First-principles data

With DFT (r2SCAN), we obtain for GaSi2P in I-42d, no. 122 a cell volume per atom of 20.0 Å³/atom. Calculations on YAgSe2 in P-3m1, no. 164 with MACE-MPA-0 (machine-learned potential) yield a cell volume per atom of 24.5 Å³/atom. Calculations on BaPtZn3 in Cmc21, no. 36 with DFT (PBEsol) yield a cell volume per atom of 21.0 Å³/atom. Calculations on Sr4RuO6 in R-3c, no. 167 with DFT (PBEsol) yield a cell volume per atom of 14.4 Å³/atom.